Simulation summary

Sc<sub>2</sub>PbSnO<sub>6</sub> in R3 (+2% biaxial strain in the (0001) plane) was studied in optB88-vdW, where its calculated band gap equals 2.14 eV.